First-principles data

r²SCAN run on Heusler SnCuRh2 [Fm-3m], (110) facet, 8.7 Å thin film finished: calculated band gap Eg = 0.00 eV
LDA run on K2NiF4-type C2S [I4/mmm], Y_Ca, 1 of 10 replaced finished: calculated widest gap in the density of states around EF = 3.909 eV, calculated ε(lowest unoccupied) − ε(highest occupied) = 0.000 eV
TM run on dizirconium carbide [P-3m1], neutral Zr_i, 27-atom host supercell, C-rich regime (remark: doubtful: it includes the strain energy of another functional's geometry) finished: ΔEf = 6.00 eV
r²SCAN run on Ni3Sc2Y [P4/mmm] finished: calculated band gap Eg = 0.00 eV
MACE-MPA-0 (machine-learned potential) run on Pd5PtAl2 [I4/mmm] finished: isotropic shear modulus μ (Hill approximation) = 60.85 GPa, polycrystalline Young's modulus (Hill) = 161.9 GPa, highest zone-center phonon frequency of the computed cell = 235.5 1/cm, Hill-averaged Poisson ratio = 0.330, polycrystalline P-wave velocity = 4.721 km s⁻¹, S-wave velocity of the polycrystalline material = 2.377 km s⁻¹
HSE06 run on AlCoF6 [R-3], (10-10) facet, 7.2 Å thin film finished: calculated band gap Eg = 3.09 eV
LDA run on InBN2 [I-42d], (110) facet, 9.5 Å thin film finished: conduction band minimum below the vacuum level = 4.38 eV
HSE12 run on Ni4Pt3CoFe [Cm] finished: net magnetization = 1.18 μ_B/atom
r2SCAN+SOC run on Ti4W [P21/m], (001) surface, 20.7 Å film finished: density of states N(E) averaged over approximately EF ± 0.2 eV = 1.310 states/eV per atom
LDA run on Hg3As2Cl2 [P-1], S_Cl, 1 of 10 replaced (remark: doubtful: it includes the strain energy of another functional's geometry) finished: substitution energy = 1.09 eV
PBEsol run on Rh3Mn2Sb [P-3m1], (11-20) facet, 8.7 Å thin film finished: WF = 4.71 eV
BEEF-vdW run on RhPtLaGe2 [P4/nmm], (100) facet, 8.5 Å thin film finished: density of states N(E) averaged over approximately EF ± 0.2 eV = 0.665 states/eV per atom
HSE06 run on CeRbSe2 [R-3m], (11-20) facet, 4.3 Å thin film finished: ionization potential = 4.94 eV
TM run on Ca4H3F5 [P-43m] finished: lowest photon energy hν with α ≥ 10 μm⁻¹ = 5.204 eV, optical reflectivity at a wavelength of 589 nm = 6.567 %, RI at 589 nm = 1.689, extinction coefficient k at 589 nm = 0.000, RI at 193 nm = 1.573, extinction coefficient k at 193 nm = 0.250
r2SCAN+rVV10 run on Sn4AsTe2S [P2/m], neutral V_Sn (next to 1 As, 2 S and 3 Te), simulation box of 32 atoms finished: density of states N(E) averaged over approximately EF ± 0.4 eV = 0.404 states/eV per atom
PBEsol run on Sc4As3Se [Cmmm] finished: density of states N(E) averaged over approximately EF ± 0.4 eV = 0.264 states/eV per atom
PBEsol run on Au2TlRbI4 [I222], (010) facet, 12.8 Å thin film finished: ionization potential = 5.66 eV
rVV10 run on ZrSeTe [Cm], Cl_Te (site 1 of 4), 1 of 12 replaced finished: substitution energy = -1.55 eV
PBEsol run on Li2TlCl3 [Immm], (010) surface, 5.1 Å film finished: ionization potential = 6.81 eV
r2SCAN+SOC run on Au2NiSb6 [P-31m], neutral V_Au, simulation box of 27 atoms finished: density of states N(E) averaged over approximately EF ± 0.4 eV = 0.428 states/eV per atom
PBEsol run on PtSiS [Pca21], (100) facet, 8.6 Å thin film finished: mean nearest-neighbour (NN) spacing = 2.213 Å, extent of the slab's atomic coordinates along the surface normal = 7.159 Å, shortest interatomic contact = 2.147 Å
HSE06 run on Ga4NiCo2Ir [R-3m] finished: net magnetization = 0.33 μ_B/atom
MVS run on Ta2Mn2O7 [C2/m] (remark: not the ground state) finished: net magnetization = 0.91 μ_B/atom
HSE03 run on CdI2 [P-3m1], sheet, 1 layer finished: conduction band minimum below the vacuum level = 3.63 eV